Computed values

Crystal & Symmetry & System & Functional & Result \\
\hline
NiPtBi₃ & P2₁/m & +0.75% [001] uniaxial strain & hybrid DFT (HSE06) & volume 23.2 Å³/atom \\
MgZn3Se4 & C2/m & - & DFT (PBEsol) & formation energy -0.61 eV/atom \\
hexagonal W₂N₃ & - & at 4.5 gigapascals & optB88-vdW & density of states within about 0.2 eV of the Fermi level 0.391 states/eV per atom \\
CsRb₂RhO₄ & I4̄m2 & - & PBEsol+SOC & largest spin moment on one atom 0.883 μB; largest orbital moment on one atom, in size 0.002 μB \\
Hf4MgC2As & P-6m2 & - & PET-OMat-S (machine-learned potential) & elastic constant C44 48.53 GPa; Poisson's ratio (Hill average) 0.264; longitudinal speed of sound in a polycrystal 4.543 km/s; transverse speed of sound in a polycrystal 2.573 km/s; elastic Debye temperature 330.5 K \\
KIn₃As₂Se₂ & P4̄m2 & - & DFT (r2SCAN) & calculated band gap 0.64 eV \\
FeNi₂Au & R3̄m & under biaxial strain of +0.75% in the (0001) plane & PBEsol+DMFT & largest lasting moment of a d shell in the paramagnet 2.605 μB; largest instantaneous moment of a d shell 2.804 μB \\
Mo2IrCo5 & Amm2 & - & PET-OMat-S (machine-learned potential) & formation energy -0.11 eV/atom \\